Simulation summary

We ran r²SCAN+rVV10 on the band of the Si-O stretch of OH bonded to Si (2 modes per cell) at the reacting site before the step O-H* + HfCl4 → O-HfCl3* + HCl on OH/H-terminated Si(100)-(2×1) (one of each per dimer, all OH on the same side of the dimer row) (1.2 nm² surface cell) and found that its harmonic wavenumber (intensity-weighted mean) is 816 cm-1 and its harmonic wavenumber with D in place of H is 827 cm-1.
We ran RPBE at r²SCAN's lattice on the Mg$_{Si}$–N$_{O}$ center in quartz (silicon dioxide) [P3$_2$21, #154] (charge +1, C1 symmetry, local vibrational mode: the only one, mainly a stretch of O-N) (remark: its lab check passed, but had no case like this) and found that its harmonic wavenumber is 1333 cm-1.
We ran r²SCAN+rVV10 on the band of the symmetric N-H stretch of hydrogen-bonded NH2 bonded to two Si (one mode per cell) at the reacting site after the step N-MoCl4* + NH3 → N-MoCl3(NH2)* + HCl (earlier: MoCl5 binds at N-H and loses Cl as HCl; one surface proton had also moved) on β-Si3N4(0001) with 6.0 NH2 and 6.0 NH per nm² (1.5 nm² cell) (remark: such values missed their lab check in r2SCAN+rVV10; the product may have lower forms) and found that its harmonic wavenumber is 2971 cm-1 and its harmonic wavenumber with D in place of H is 2168 cm-1.
We ran HSE06 at r²SCAN's lattice on the V$_{O}$–H$_{i}$ center in m-hafnium dioxide (charge -1, at a 4-fold site of O, C1 symmetry, local vibrational mode: the 3rd highest of 3) (remark: may lie within the host's longitudinal optical band) and found that its harmonic wavenumber is 865 cm-1.
We ran r²SCAN+rVV10 on the band of the rock of NH2 bonded to Ga (mixed with the rock of NH3 bonded to Ga; wag of NH2 bonded to Ga; the highest in wavenumber of 3 such; one mode per cell) on GaN(0001) with 0.75 ML NH$_2$ and 0.25 ML NH$_3$ on the top-layer Ga atoms (1.0 nm² surface cell) (remark: the slab has an unscreened polarization field) and found that its harmonic wavenumber is 913 cm-1 and its harmonic wavenumber with D in place of H is 676 cm-1.
When a vacancy of O next to interstitial H in InGaZnO4 [P2/m] (Ga and Zn ordered in rows, charge +1, Cs symmetry, local vibrational mode: the highest of 3, mainly a stretch of Ga-H) is calculated with RPBE at r²SCAN's lattice, the harmonic wavenumber (84-site cell, one k-point) is 1151 cm-1.